Computed values

| formula | symmetry | system | functional | remark | ω_max(Γ) [cm-1] |
|---|---|---|---|---|---|
| Ru2Si | No. 189 | - | PET-OMat-S (machine-learned potential) | without LO-TO splitting | 440 |
| MnFeB2 | No. 38 | - | MACE-MPA-0 (machine-learned potential) | without LO-TO splitting | 729 |
| PbPo | No. 216 | - | DFT (r2SCAN) | without LO-TO splitting | 89 |
| Ag2ZnSiS4 | No. 7 | under uniaxial strain of -3% in the [001] direction, other dimensions fixed | DFT (r2SCAN) | without LO-TO splitting | 533 |
| LuAg2GaS4 | No. 82 | - | HSE12s | without LO-TO splitting | 358 |
| SnSi5 | Imm2 | - | DFT (r2SCAN) | without LO-TO splitting | 503 |
| Ag2Ga2S3Te | No. 5 | +1.5% equibiaxial strain in (001) | hybrid DFT (HSE06) | without LO-TO splitting | 335 |
| VGeAs | No. 107 | - | N12 | without LO-TO splitting | 254 |
| CdZn2S2Se | No. 21 | +1.5% equibiaxial strain in (001) | hybrid DFT (HSE06) | without LO-TO splitting | 310 |
| CaAg2Te2 | No. 164 | - | vdW-DF3-opt2 | without LO-TO splitting | 174 |
| Sn3Ge3N8 | No. 166 | - | DFT (r2SCAN) | without LO-TO splitting | 818 |
| L12 TiPt3 | Pm-3m | - | PET-OMat-S (machine-learned potential) | without LO-TO splitting | 168 |